Simulation summary

formula; symmetry; case; method; deformation potential E_def of the valence band [eV]
Ag2GaInS4; I-4; -; strained cells' levels (r²SCAN, without spin-orbit coupling); 2.6
In2S9Sb4; P-3c1; -; strained cells' levels (r²SCAN, without spin-orbit coupling); 3.2
AsPSiZn; I212121; -; strained cells' levels (r²SCAN, without spin-orbit coupling); 1.7
Bi3AsSe3; P21/m; -; strained cells' levels (r²SCAN, without spin-orbit coupling); 2.4
Ag3Cs2P2Rb; R-3m; -; strained cells' levels (r²SCAN, without spin-orbit coupling); 0.9
cubic AsB; -; -; strained cells' levels (r²SCAN, without spin-orbit coupling); 4.5
wurtzite-stannite Cu2GeS4Zn; -; -; strained cells' levels (r²SCAN, without spin-orbit coupling); 1.9
O3PbSi; R-3; -; strained cells' levels (r²SCAN, without spin-orbit coupling); 1.3
AsPSnZn; I212121; -; strained cells' levels (r²SCAN, without spin-orbit coupling); 1.8
Si2TeSe2; Cc; -; strained cells' levels (r²SCAN, without spin-orbit coupling); 1.6
Sc2SnTe4; Pnma; temperature: 300, bands: hse06, carriers: holes, doping: 19; strained cells' levels (r²SCAN, without spin-orbit coupling); 1.7
Na2MgSiO4; Pc; -; strained cells' levels (r²SCAN, without spin-orbit coupling); 2.6